Calculated properties

compound & space group & case & method & remark & result \\
\hline
Si & Fd-3m & interstitial oxygen atom at a 90° Shockley partial dislocation, Burgers vector 1/6⟨112⟩, line along ⟨110⟩, glide plane (111), core structure: glide set, with the single-period reconstruction, one defect per 15.4 Å of line & HSE06 on r2SCAN geometries & the same calculation in r2SCAN missed its lab check; may be wrong, to judge by measurements & E$_b$ to the dislocation (q = 0, E$_b$ > 0 attractive) 0.93 eV \\
SiC & P6$_3$mc & interstitial Ni at the core of the basal 90° Shockley partial dislocation with Si core atoms, 4H polytype, Burgers vector 1/3⟨1-100⟩, line along ⟨11-20⟩, glide plane (0001), core structure: glide set, with the double-period reconstruction, one defect per 12.3 Å of line & r²SCAN & this method missed its lab check in Si & segregation energy to the dislocation with E$_F$ at VBM + 0.48 eV, sign chosen so that positive means attraction 2.12 eV; segregation energy to the dislocation with E$_F$ at VBM + 2.4 eV, sign chosen so that positive means attraction 1.87 eV \\